* C24H24Cl2CuN8O10 (P-1): r²SCAN+rVV10 shifted to the HSE06 gap RI at 589 nm (vibration direction 30° from a) 1.52, refractive index (589 nm, 37° from c) 1.88, real part of the refractive index at 589 nm with the electric field 27° off the b axis 2.01
* Ti2Pt2InAl (P-6m2): r2SCAN In 5p PDOS per atom integrated over occupied states 2.5, occupied In 5p band centre relative to E_F -3.63 eV, Al 3p PDOS per atom integrated over occupied states 2.5, occupied Al 3p band centre relative to E_F -3.49 eV